First-principles data

| compound | system | functional | remark | result |
|---|---|---|---|---|
| HCl(a) → Cl(a) + H(a) dissociation step on the Al/Co-terminated CoAl(110) facet | - | rev-vdW-DF2 | not checked against measurements | reaction energy (each species adsorbed separately) -2.02 eV |
| 4-formula-unit SrTiO₃ perovskite supercell with 1 Ba substituted for Sr | (001) film clamped to the lattice of SrVO3, space group Cmm2, pseudocubic axes a ≤ b, single domain at 0 K and fixed strain | GGA-PBEsol | the same calculation in r2SCAN+rVV10 missed its lab check; for one orientation of the dopants; the cell is polar, so this may be a frozen ferroelectric's response; omits the quantum motion that keeps real SrTiO3 non-polar | mean static permittivity 73.6; static permittivity normal to the film 38.9; static permittivity along a 80.2; static permittivity along b 102; static permittivity along c 38.9 |
| Cu₂O(100) with 5.6 bridging OH/nm² (model of native copper oxide) | reaction C2H3O2* + H2 → AcOH + H* at a full inhibitor layer of acetic acid (bound by AcOH + OH* → C2H3O2* + H2O; 5.6 per nm²), cell footprint 1.43 nm², gas pressure set to 10 Pa | transition-state theory on r2SCAN+rVV10 | this method missed its lab check on layers' densities and losses; a lower path may exist; the reference surface relaxed to a lower form | Arrhenius activation energy of the reaction from the adsorbed state (250 °C) 0.71 eV; log10 of the prefactor of the reaction from the adsorbed state in s⁻¹ (250 °C) 10.3; log10 of the rate constant of the reaction from the adsorbed state in s⁻¹ (250 °C) 3.4; log10 of the reverse rate constant in s⁻¹ (250 °C) 11.7; log10 of the reaction probability per collision (250 °C) -9.9 |
| RuF + Cl⁻ channel of DEA to gaseous RuFCl | - | CCSD(T)//ωB97X-D3(BJ) | not checked against measurements | thermochemical threshold energy at 0 K 0.84 eV |
| gas-phase dissociative ionization e⁻ + WCl5(SMe2) → WCl4(SMe2)⁺ + Cl + 2 e⁻ | - | ωB97M-V//ωB97X-D3(BJ) | not checked against measurements | thermochemical threshold energy at 0 K 10.15 eV |
| amorphous phase of InGaZnO₄ (3 K/ps quench) | O atom (neighbours Ga at 1.78 Å (which has 4 O), Zn at 1.92 Å (4 O), Zn at 1.95 Å (5 O); 2.55 Å from the defect) at an O vacancy holding one H (charge -1; as H on metal; the missing O was bonded to 2 In, 1 Ga and 1 Zn; nearest metals Zn at 1.7 Å, Ga at 1.7 Å, In at 2.0 Å, In at 2.3 Å and Zn at 3.2 Å) | LAK on r2SCAN geometries | such values missed their lab check; a learned potential made the glass; it may ionize in a larger cell; metals trap two of the electrons, and in HSE06 such forms are almost never as stable as charge +1 | quadrupole coupling C_Q of ¹⁷O -5.69 MHz; field-gradient asymmetry η 0.65 |
| 4-formula-unit SrTiO₃ perovskite supercell with 1 Zr substituted for Ti | (110) film, 0% epitaxial strain, P1 structure, pseudocubic cell with a ≤ b | r2SCAN+rVV10 | not checked against measurements; for one orientation of the dopants; omits the quantum motion that keeps real SrTiO3 non-polar; includes local shifts around the defects | mean polar displacement of Ti along a 0.054 Å; mean polar displacement of Ti along b 0.055 Å; mean polar displacement of Ti along c 0.071 Å |
| CO₂ on the Al-terminated (100) surface of RuAl | - | RPBE//rev-vdW-DF2 | the same calculation in rev-vdW-DF2 missed its lab check | adsorption energy (negative if bound) -0.90 eV; formation energy (against H2O(g), CH4(g) and H2(g)) 1.12 eV |
| gas-phase ion-pair formation e⁻ + LaH(OMe)2 → LaH(OMe)⁺ + OCH3⁻ + e⁻ | - | B2GP-PLYP-D3(BJ)//ωB97X-D3(BJ) | not checked against measurements | thermochemical threshold energy at 0 K 8.45 eV |
| Zn and Ti co-doped wurtzite Al₀.₆₇Sc₀.₃₃N (2.08% and 2.08% of cation sites, respectively) | σ = 0, single SQS configuration, Al₃₀Sc₁₆TiZnN₄₈ | r²SCAN | - | longitudinal sound speed along c at open circuit 8.64 km/s |
| two-atom system of uncharged Li and Sr in free space | lowest-energy state found, μ > 0 for Sr(δ+) polarity | scalar-relativistic r2SCAN | - | dipole moment (1.4 Å apart) 4.31 D; dipole moment (1.5 Å apart) 4.18 D; dipole moment (1.6 Å apart) 4.01 D; dipole moment (1.8 Å apart) 1.40 D; dipole moment (2 Å apart) 0.90 D; dipole moment (2.2 Å apart) 0.70 D |
| HN(CH₃)₂ on the Si-terminated (111) surface of CoSi₂ | - | r2SCAN+rVV10//rev-vdW-DF2 | the same calculation in rev-vdW-DF2 missed its lab check on binding energies | harmonic free energy of adsorption at 10 Pa (200 °C) -0.13 eV; harmonic free energy of adsorption at 10 Pa (300 °C) 0.13 eV; harmonic free energy of adsorption at 10 Pa (400 °C) 0.38 eV |
| gaseous GeMeI3 | name: triiodo(methyl)germane | ωB97M-V//ωB97X-D3(BJ) | not checked against measurements; probably a little low, as the bonds to iodine come out too short | vertical electron affinity 0.87 eV; anion vertical detachment energy 2.82 eV |
| fluorine incorporated in place of oxygen in an amorphous In-Zn-O network (In-to-Zn ratio of 1 to 3) | O site whose first shell was Zn at 1.96, 1.96, 2.00 and 2.05 Å, electron chemical potential at the CBM, atomic chemical potentials set by ½F₂ and ½O₂ | DD-PBE0 | a learned potential made the glass; not checked against measurements; one site in one model | formation energy (charge +1) -0.65 eV |
| fcc Ir bicrystal with an asymmetric 52.2° Σ75 boundary (3 4̄ 0)∥(2 1̄1 10) and interstitial C at the boundary | number 2 of 160 candidate sites, most stable first, ranked by a machine-learned force field, solute areal density 0.9 nm⁻² | RPBE | not checked against measurements | segregation energy from its most stable site in bulk Ir (negative if bound) -1.59 eV |
| coincidence interface of tetragonal MoSi2(110) with Ru(0001) | 7:19 coincidence cell, rotation angle 4.2°, Ru strained by 1.6% and 1.3% | r2SCAN+rVV10 | the same calculation in r2SCAN missed its lab check; an idealized interface | work of adhesion 4.90 J/m² |